Task: estimate the r2SCAN+rVV10 result for a gain peak (mostly the symmetric C-H stretch of CH3 bonded to C) in the infrared difference spectrum (after less before, reacting groups only, field normal to the surface, 20 cm-1 line width) of the step Si-H* + Si(nPr)Cl3 → Si-Si(nPr)Cl2* + HCl on Si(100)-(2×1), with one H on each dimer atom (1.2 nm² cell) (remark: the product may have lower forms).
Answer: harmonic vibrational wavenumber ν̃ 3010 cm-1